| formula | symmetry | system | method | remark | result |
|---|---|---|---|---|---|
| the reaction Ir(hfac)(CO)2* → Ir(CO)2* + hfac* on Ir(211) | - | hfac: hexafluoroacetylacetonate | RPBE//rev-vdW-DF2 | this method puts whole depositions too far uphill | ΔE_r (each adsorbed species calculated separately) -1.18 eV |
| amorphous InGaZnO4 (cooled at 3 K/ps) | - | O atom (bonded to 2 In and 1 Ga; to 1 In and 1 Ga without the defect; 3.40 Å from the defect) at an O vacancy holding one H (charge -1; as H on metal; the missing O was bonded to 2 In, 1 Ga and 1 Zn; nearest metals Zn at 1.7 Å, Ga at 1.7 Å, In at 2.0 Å, In at 2.3 Å and Zn at 3.2 Å) | HSE06 on r²SCAN geometries | such values missed their lab check; a learned potential made the glass; it may ionize in a larger cell; metals trap two of the electrons, and in HSE06 such forms are almost never as stable as charge +1 | nuclear quadrupole coupling constant C_Q of ¹⁷O 4.81 MHz |
| methylated silica glass (SiCOH) with three Si atoms for every two methyl groups (simulation cell Si₂₇C₁₈O₄₅H₅₄) | - | reaction Si-O + H2 → Si-H + H-O of one molecule with one Si-O bond, single site chosen for a low-energy transition state: bond length 1.63 Å, Si under attack with 3 O and 1 C neighbors, departing O with 2 Si neighbors and a bond angle of 134° | rev-vdW-DF2 on r²SCAN+rVV10 geometries | barely checked against measurements; the glass is a bond-switching model; probably about 0.2 eV too low, to judge by coupled cluster on molecules | relative TS energy ΔE_TS (w.r.t. the gas-phase reactant and guest-free glass) 2.35 eV; ΔE‡ relative to the molecule's lowest minimum beside the bond 2.28 eV |
| amorphous WO3 with 4.1 OH per nm² (a model of tungsten's native oxide) | - | reaction O-H* + Ru(EtCp)2 → O-Ru(EtCp)* + EtCpH (Ru(EtCp)2 = bis(ethylcyclopentadienyl)ruthenium) at a full inhibitor layer of acetic acid (bound by AcOH + OH* → C2H3O2* + H2O; 3.4 per nm²), less one molecule per cell,, 1.46 nm² cell, gas at 10 Pa | transition-state theory on HSE06-D3(BJ)//r²SCAN+rVV10 | not checked against measurements; from a constrained structure, not a true saddle; one patch of a glass that a learned potential made; with estimated vibrations | log10 k_r (reverse reaction, k_r in s⁻¹) at 250 °C 11.5; base-10 logarithm of the reactive sticking coefficient, 250 °C -12.3 |
| O-site N in amorphous In-Zn mixed oxide ([In]:[Zn] = 5:1) | - | mean of the values at the individual sites | HSE06 (relaxed in HSE06) | a learned potential made the glass; not checked against measurements, and a related check on crystals missed; the sites that gave a value needn't be typical | V_O filling energy per ½N₂ (charge +2 vacant, -1 occupied, ε_F at the CBM, negative if energy is released) 2.07 eV; V_O filling energy per ½N₂ (charge 0 vacant, -1 occupied, ε_F at the CBM, negative if energy is released) 1.23 eV |
| bare Ru(0001) | - | band of the up-and-down vibration of H bonded to three Ru (mixed with the in-plane vibration of H bonded to three Ru; one mode per cell) at the reacting site before the step Me* + H* → CH4 (earlier: CH4 dissociates at a bond to H), 1.0 nm² cell | r²SCAN+rVV10 | such values missed their lab check in r2SCAN+rVV10 | vibrational frequency in the harmonic approximation 1161 cm⁻¹; ω_harm (D in place of H) 822 cm⁻¹ |
| β-Si₃N₄(0001) slab terminated by 6.0 NH₂ and 6.0 NH per square nanometer of surface | - | N atom (in BCl2H5HfN3; bonded to H, B and Hf; donating an H bond to N) of the adsorbed product of the step Hf-N-H* + BCl3 → Hf-N-BCl2* + HCl (earlier: HfCl4 binds at N-H and loses Cl as HCl, then NH3 replaces the grafted group's Cl with NH2, releasing HCl (three times)), at a coverage of 0.67/nm² | HSE06 ΔSCF on r²SCAN+rVV10 geometries | its lab check passed, but had no case like this; the product may have lower forms | N 1s core-electron binding energy (CEBE) from the adsorbate-free substrate's vacuum level on a scale anchored to one measured line 400.02 eV; N 1s BE shift from the substrate signal -0.42 eV |
| clean RuAl(110) | - | surface Ru atom (bonded to 6 Al and 4 Ru, and to 2 C and Ru of the adsorbate; 0.3 Å above the adsorbate-free surface's top heavy atom; one of 2 alike) beside intact adsorbed (2,4-dimethylpentadienyl)(ethylcyclopentadienyl)ruthenium, at a coverage of 1.00/nm² | PBEsol ΔSCF on r²SCAN+rVV10 geometries | its lab check passed, but had no case like this; partly dissociated, with a bond stretched by over 18% | Ru 3d5/2 BE shift from the substrate signal 0.53 eV |
| short-circuited MoN(0001)/Ga₀.₆₇Sc₀.₃₃N(0001)/MoN(0001) capacitor with a wurtzite film and N-terminated electrodes | - | single-domain ordered alloy film of 8 cation planes, less abundant cation in zigzag chains, atomically sharp contacts to NiAs-type MoN strained to the film | LDA on r²SCAN+rVV10 geometries | the same calculation in r2SCAN+rVV10 missed its lab check; an electrode reconstructed; includes any change in the interface's bonding | change in electron Schottky barrier height on polarization reversal (P away from minus toward the electrode) 0.22 eV |
| CO adsorption on Ge(100)-2×1 with a single H on each atom of every dimer | - | 0.78 intact molecules per nm² | RPBE-D3//r²SCAN+rVV10 | not checked against measurements | adsorbate binding energy E_b (more negative = stronger binding) -0.14 eV |
| gas-phase reaction SeF2 + NH3 → SeF(NH2) + HF | - | - | ωB97M(2)//PBE0-D3(BJ) | not checked against measurements | molar enthalpy of reaction, Δ_rH_m, at 298 K -51.4 kJ mol⁻¹ |
| CO adsorbate on a hydroxylated monoclinic ZrO₂(-111) surface with a bridging OH coverage of 4.5 per nm² | - | 0.75 intact molecules per nm² | r²SCAN+rVV10 | - | min. d(C–Zr), adsorbate C to surface Zr 2.60 Å; maximum change in C–O bond length upon adsorption -0.002 Å |
| perovskite SrTiO3 with 1 In for Ti and 1 Ta for Ti in 8 formula units | - | lowest arrangement found, stress-free, space group P1, pseudocubic axes a ≤ b ≤ c | r²SCAN+rVV10 | not checked against measurements; functionals give different space groups; the cell is polar, so this may be a frozen ferroelectric's response; omits the quantum motion that keeps real SrTiO3 non-polar; includes local shifts around the defects | polarization P from ionic displacements and formal charges 12.4 μC/cm² |
| Nb₂I₁₀(s) | - | molecular solid crystallizing in P-1, primitive cell containing 1 formula unit | rev-vdW-DF2 | the crystal's vibrations may need more k-points | lowest optical phonon frequency at Γ 28 cm⁻¹ |
| the fcc Ir(111) / 2 atomic planes of bcc Ta(110) / fcc Ir(111) junction | - | listed from the bottom up, matched at 6:5:6 surface cells, strained by up to 0.9%, each crystal's close-packed rows turned from the last one's by 19° then 19°, the two leads twinned | r²SCAN + Landauer transport | this method missed its lab check on sharp joins of pure metals; an idealized interface | RA product 1.39 fΩ m²; average electron reflection coefficient 72.5 %; ballistic Landauer conductance per unit area 0.5216 ×10¹⁵ S/m² |
| MgO | Fm-3m | vanadium (V, which isn't a vacancy) on Mg's site | HSE06 | this method missed its lab check | most positive thermodynamically stable charge state 3 e; lowest stable charge state 0.00 e |